* Cu2ZnSiS4(110) (Pmn2_1) grown on SnTe(100) (Fm-3m): r2SCAN+rVV10 with HSE06 band edges valence-band offset (Cu2ZnSiS4 minus SnTe) -0.922 eV, conduction-band offset (Cu2ZnSiS4 minus SnTe) 1.52 eV
* Fm-3m ThGe(100) on Fm-3m NbN(100): r2SCAN+rVV10 work of separation per unit area 1.97 J m-2, shortest nearest-neighbor distance across the interface 2.43 angstrom, work function difference (ThGe minus NbN) 0.732 eV
* I4/mmm Ca4P2O(001) on F-43m InP(110): r2SCAN+rVV10 with HSE06 band edges valence-band offset (Ca4P2O minus InP) -0.0608 eV, conduction-band offset (Ca4P2O minus InP) 0.593 eV
* interface of InxGa1−xAs (x = 0.75) with In0.8125Ga0.1875As0.625P0.375 (substrate: In0.5Al0.5As(001)): HSE06 + spin-orbit coupling conduction-band offset (In0.8125Ga0.1875As0.625P0.375 minus In0.75Ga0.25As) 0.178 eV, valence-band offset (In0.75Ga0.25As minus In0.8125Ga0.1875As0.625P0.375) 0.171 eV, theoretical band gap E_g of In0.75Ga0.25As 0.450 eV, theoretical band gap E_g of In0.8125Ga0.1875As0.625P0.375 0.799 eV
* interface of InxGa1−xAs (x = 0.5625) with In0.75Al0.125Ga0.125As (substrate: InAs(001)): HSE06 + spin-orbit coupling conduction-band offset (In0.75Al0.125Ga0.125As minus In0.5625Ga0.4375As) 0.0799 eV, valence-band offset (In0.5625Ga0.4375As minus In0.75Al0.125Ga0.125As) 0.151 eV, theoretical band gap E_g of In0.5625Ga0.4375As 0.208 eV, theoretical band gap E_g of In0.75Al0.125Ga0.125As 0.439 eV
* HfS2/MoSeS vdW heterojunction: r2SCAN+rVV10 binding energy E_b 15.5 meV/Å², d_int 3.34 angstrom, potential step due to the interface dipole -0.00278 eV
* AgAlS2(103) (I-42d) grown on LiNbO2(0001) (P6_3/mmc): r2SCAN+rVV10 with HSE06 band edges valence-band offset (AgAlS2 minus LiNbO2) -1.31 eV, conduction-band offset (AgAlS2 minus LiNbO2) -0.477 eV
* K2SiF6(111) (Fm-3m) grown on MoTe2(0001) (P6_3/mmc): r2SCAN+rVV10 work of separation per unit area 0.216 J m-2, shortest nearest-neighbor distance across the interface 3.46 angstrom, interface dipole potential step ΔV -0.420 eV